DFT results

| formula | symmetry | case | method | remark | result |
|---|---|---|---|---|---|
| InSb (indium(III) antimonide) | - | substitutional Cl on the Sb site | HSE06 | this method missed its lab check | highest stable charge state 2 e; lowest stable charge state 0.00 e |
| monoclinic hafnia | - | N in an interstitial position | r²SCAN with HSE06 band edges | a lower state may be missing; a further charge may be stable | highest stable charge state 3 e |
| B4C (boron carbide) | Cm | substitutional S on the C site, on the 2a site with 6 B neighbours at a mean 1.74 Å | HSE06 | - | highest stable charge state 2 e; lowest stable charge state -2 e |
| intralayer Fe interstitial in free-standing monolayer 2H-MoS2 | - | - | HSE06 | a further charge may be stable | most positive stable charge state 1 e; most negative stable charge state 0.00 e |
| ordered Hf0.5Zr0.5O2 | P-1 | substitutional Sb on the Hf site, an ordered alloy | r²SCAN with HSE06 band edges | this method missed its lab check | highest stable charge state 1 e; lowest stable charge state -1 e |
| InAs (indium(III) arsenide) | - | substitutional Ti on the In site | DD-RSH-CAM | this method missed its lab check | highest stable charge state 1 e; lowest stable charge state 0.00 e |
| ferroelectric LiTaO3 | R3c | interstitial Ar | r²SCAN with HSE06 band edges | the carriers may be the host's own; a lower state may be missing; the guest may have taken a host atom's site | highest stable charge state 4 e; lowest stable charge state 0.00 e |
| h-boron nitride | - | K in an interstitial position | HSE06 | a lower state may be missing; a further charge may be stable; this method missed its lab check | highest stable charge state 1 e; lowest stable charge state 0.00 e |
| alpha-gallium(III) oxide | - | substitutional Pb on the Ga site | r²SCAN with HSE06 band edges | this method missed its lab check | highest stable charge state 1 e; lowest stable charge state -1 e |
| t-zirconium dioxide | - | substitutional P on the O site | DD-RSH-CAM | a further charge may be stable; this method missed its lab check | highest stable charge state 7 e; lowest stable charge state -1 e |
| InP (indium(III) phosphide) | - | substitutional Cl on the P site | r²SCAN+rVV10 with HSE06 band edges | a further charge may be stable | highest stable charge state 2 e; lowest stable charge state 0.00 e |
| MgO (magnesia) | - | substitutional Li on the Mg site | HSE06 | a further charge may be stable; not checked against measurements | highest stable charge state 0.00 e; lowest stable charge state -1 e |
| AlN (aluminum nitride) | - | substitutional Cd on the Al site | r²SCAN with HSE06 band edges | a further charge may be stable; this method missed its lab check | highest stable charge state 0.00 e; lowest stable charge state -1 e |
| ZnInGaO4 (indium gallium zinc oxide) | R3m | substitutional Hf on the In site | HSE06 | a further charge may be stable; this method missed its lab check | highest stable charge state 1 e; lowest stable charge state 0.00 e |
| inverse spinel zinc orthostannate | P4_122 | Na in an interstitial position | HSE06 | a lower state may be missing; this method missed its lab check | highest stable charge state 1 e; lowest stable charge state 0.00 e |
| B-niobium(V) oxide | C2/c | substitutional Cr on the Nb site | r²SCAN with HSE06 band edges | this method missed its lab check | highest stable charge state 1 e; lowest stable charge state -2 e |
| ordered In0.125Al0.875N | Cm | As in an interstitial position, an ordered alloy | HSE06 | a lower state may be missing; the guest may have taken a host atom's site; this method missed its lab check | highest stable charge state 5 e |
| rutile TiO2 | P42/mnm | Sr on Ti's site | DD-RSH-CAM | a further charge may be stable | highest stable charge state 0.00 e; lowest stable charge state -2 e |
| β-silicon nitride | - | substitutional S on the N site, on the 2c site with 3 Si neighbours at a mean 1.73 Å | HSE06 | this method missed its lab check | highest stable charge state 1 e; lowest stable charge state -1 e |
| tungstenite (tungsten disulphide) | P6_3/mmc | substitutional Mg on the W site | DD-RSH-CAM | - | highest stable charge state 0.00 e; lowest stable charge state -2 e |
| GeSi3 | P-4m2 | Au on Ge's site, an ordered alloy | DD-RSH-CAM | this method missed its lab check | highest stable charge state 1 e; lowest stable charge state -1 e |
| rutile stannic oxide | P4_2/mnm | substitutional Ir on the Sn site | r²SCAN with HSE06 band edges | a charge may not be stable; the carriers may be the host's own | highest stable charge state 3 e |
| ordered PbZr0.5Ti0.5O3 | R3m | C in an interstitial position | r²SCAN with HSE06 band edges | a lower state may be missing; a further charge may be stable | highest stable charge state 4 e; lowest stable charge state -2 e |
| B-tantala | - | substitutional Gd on the Ta site | HSE06 | a further charge may be stable | highest stable charge state 0.00 e; lowest stable charge state -2 e |